## orthorhombic ZnBi (space group Pbca)
r2SCAN results
density of states within about 0.4 eV of the Fermi level: 0.078 states/eV per atom

## trigonal Pd$_{3}$Ni$_{3}$GeSi$_{2}$ (space group P3)
PBE results
density of states within about 0.4 eV of the Fermi level: 0.273 states/eV per atom

## tetragonal BaMg$_{2}$Zn$_{2}$Si$_{3}$ (space group P-4m2), neutral Si antisite on the Mg site, 32-site supercell
r2SCAN results
density of states within about 0.4 eV of the Fermi level: 0.175 states/eV per atom

## orthorhombic MoB$_{4}$ (space group Immm), neutral H in an interstitial position, 40-site supercell
r2SCAN results
density of states within about 0.4 eV of the Fermi level: 0.102 states/eV per atom

## CaHg (space group Cmmm), neutral Ca-on-Hg antisite, under +1% of biaxial strain in the (110) plane, 32-atom cell
r2SCAN results
remark: doubtful
density of states within about 0.4 eV of the Fermi level: 0.580 states/eV per atom

## hexagonal Be (space group P6$_{3}$/mmc)
WC results
density of states within about 0.4 eV of the Fermi level: 0.066 states/eV per atom

## trigonal ordered Ta$_{0.5}$Nb$_{0.5}$C (space group P3m1)
PBE results
density of states within about 0.4 eV of the Fermi level: 0.762 states/eV per atom

## tetragonal TiMoPd$_{2}$Si$_{4}$ (space group P4/mmm)
AM05 results
density of states within about 0.4 eV of the Fermi level: 0.500 states/eV per atom

## cubic TaCoW$_{2}$ (space group F-43m), neutral vacancy on the W sublattice (next to 4 Co and 4 W), 32-site supercell
PBEsol results
remark: not the ground state
density of states within about 0.4 eV of the Fermi level: 0.802 states/eV per atom
spin polarisation near the Fermi level: 2.45 %
net spin moment of the cell: 8.952 μB
largest spin moment on one atom: 1.276 μB

## Li2Sn5 (space group P4/mbm)
RPBE+D3 results
density of states within about 0.4 eV of the Fermi level: 0.331 states/eV per atom

## CaScPt4 (space group F-43m), neutral Sc-on-Pt antisite, 24-atom cell
PBE results
density of states within about 0.4 eV of the Fermi level: 0.617 states/eV per atom

## NiO, two-dimensional crystal
PBE results
density of states within about 0.4 eV of the Fermi level: 0.928 states/eV per atom
spin polarisation near the Fermi level: -42.39 %
largest spin moment on one atom: 0.790 μB

## CuAl2 (space group Cmmm)
PBEsol results
density of states within about 0.4 eV of the Fermi level: 0.350 states/eV per atom

## cubic CoCuAl (space group F-43m), Pd at the Cu position, 1/8 substitution
LDA results
remark: doubtful
density of states within about 0.4 eV of the Fermi level: 1.014 states/eV per atom

## orthorhombic ordered Ga$_{0.125}$Al$_{0.875}$ (space group Cmmm)
PBE results
density of states within about 0.4 eV of the Fermi level: 0.387 states/eV per atom

## tetragonal Ba$_{2}$TaSnO$_{6}$ (space group P4/mmm), neutral vacancy on the Ba sublattice (site 2 of 3), 40-site supercell
PBE results
density of states within about 0.4 eV of the Fermi level: 0.110 states/eV per atom

## TiTaO4 (space group I41md)
r2SCAN results
density of states within about 0.4 eV of the Fermi level: 0.296 states/eV per atom
spin polarisation near the Fermi level: 75.96 %
largest spin moment on one atom: 0.597 μB

## α-TiCl$_{3}$
LDA results
density of states within about 0.4 eV of the Fermi level: 0.657 states/eV per atom
spin polarisation near the Fermi level: 83.56 %
largest spin moment on one atom: 1.014 μB

## C15 CaPd2 (space group Fd-3m), Hf substituting for Ca, 25% Hf
r2SCAN+rVV10 results
density of states within about 0.4 eV of the Fermi level: 0.471 states/eV per atom

## Bi7Sb (space group C2/m), close pair
LDA results
remark: doubtful
density of states within about 0.4 eV of the Fermi level: 0.179 states/eV per atom

## trigonal NbSiC$_{2}$ (space group P3m1)
PBE results
remark: doubtful: the average over energy may be far from the value at the Fermi level itself, and can even change the other way
density of states within about 0.4 eV of the Fermi level: 0.245 states/eV per atom

## tetragonal MgCu (space group P4mm), neutral vacancy on the Cu sublattice (14-fold site), 24-site supercell
r2SCAN results
density of states within about 0.4 eV of the Fermi level: 0.322 states/eV per atom

## hexagonal MoTaS$_{4}$ (space group P-6m2), neutral vacancy on the S sublattice (next to 3 Ta), 24-site supercell
r2SCAN+rVV10 results
density of states within about 0.4 eV of the Fermi level: 0.223 states/eV per atom

## tetragonal TiTaNbC$_{3}$ (space group I4mm), neutral vacancy on the C sublattice (next to 1 Nb, 4 Ta and 1 Ti), 30-site supercell
r2SCAN results
density of states within about 0.4 eV of the Fermi level: 0.304 states/eV per atom